Calculated properties

Formula & System & Functional & Remark & Log10 of the rate of crossing the barrier in s⁻¹ (from the gas at 1 Torr, per free site, 25 °C) & Log10 of the rate of crossing the barrier in s⁻¹ (from the gas at 1 Torr, per free site, 250 °C) & Log10 of the rate of crossing the barrier in s⁻¹ (from the gas at 1 Torr, per free site, 600 °C) & Log10 of the rate constant of crossing the barrier in s⁻¹ (from the adsorbed state, 25 °C) & Log10 of the rate constant of crossing the barrier in s⁻¹ (from the adsorbed state, 250 °C) \\
\hline
Si(100)(2×1)-H, one H atop each dimer atom & etch step (*Si)2(*SiH)SiH + H2O(g) → (*Si)2SiH(OH) + *SiH2 (H2O breaking the Si-Si dimer bond), 1.18 nm² cell & transition-state theory on r2SCAN+rVV10 & this method missed its lab check on barriers & -16.5 & -8.3 & -3.8 & -10.8 & -1.2 \\